First-principles data

Compound & Case & Functional & Remark & Result \\
\hline
single K atom inserted into an organosilicate glass network (SiCOH) with a 2:3 ratio of methyl groups to Si atoms & defect charge +1, energetically preferred site of each cell, arithmetic mean over cells & r²SCAN & this method missed its lab check; the glass is a bond-switching model & nearest-neighbor distance of K 2.73 Å \\
clean Mo(110) surface & reaction SiMe3(NHSiMe3) → SiMe3* + NHSiMe3* (SiMe3(NHSiMe3) = hexamethyldisilazane), supercell area 1.12 nm², p_gas = 10 Pa & transition-state theory on optB88-vdW//r2SCAN+rVV10 & r2SCAN+rVV10 missed its lab check on sticking probabilities; from a constrained structure, not a true saddle; with estimated vibrations & Arrhenius activation energy of the surface reaction starting from the adsorbed state at 250 °C 0.18 eV; common logarithm of the forward reaction rate coefficient (per second, from the adsorbed state) at 250 °C 11.8; log kb (base 10, backward reaction, s⁻¹) at 250 °C -0.4; log10 of the site-normalized forward reaction rate in s⁻¹ at 250 °C, treating the reaction as irreversible 4.2 \\